When Ni(CH2CHCH)Cp adsorbed on Si-terminated NiSi2(111) is calculated with rev-vdW-DF2, the d(Ni_ads–Si_surf), shortest is 2.28 angstrom, the minimum Ni-Ni bond length between adsorbate and surface is 2.56 angstrom, the d(C_ads–Si_surf), shortest is 1.87 angstrom, the longest Ni-C bond length in the adsorbate is 2.25 angstrom and the maximum C-C bond length within the adsorbate is 1.52 angstrom.

We ran rev-vdW-DF2 on Ni(iPr-amd)2 adsorbed on Ni/Si-terminated NiSi(111) (iPr-amd: N,N'-diisopropylacetamidinate) and found that its d(Ni_ads–Si_surf), shortest is 2.21 angstrom, its minimum Ni-Ni bond length between adsorbate and surface is 2.68 angstrom, its d(N_ads–Si_surf), shortest is 1.82 angstrom, its maximum C-C bond length within the adsorbate is 1.54 angstrom, its longest Ni-N bond length in the adsorbate is 2.29 angstrom and its longest C-N bond length in the adsorbate is 1.50 angstrom.